Formula & Space group & Method & Cell length a [Å] & c [Å] \\
\hline
Sn$_{2}$RhLa$_{6}$ & P31m, no. 157 & r²SCAN & 8.526 & 4.503 \\